* LiCu15InB15S32 (110) surface in No. 1: r²SCAN surface energy 0.33 J/m2
* Na3In2AlTe6 in I-42d, (103) surface: r2SCAN+rVV10 surface energy 0.37 J/m2
* Th2Co14B in No. 136: r²SCAN shear modulus 69 GPa, Young's modulus 182 GPa
* NaTi9Ta4NS25 (0001) surface in No. 143: r²SCAN surface energy 0.06 J/m2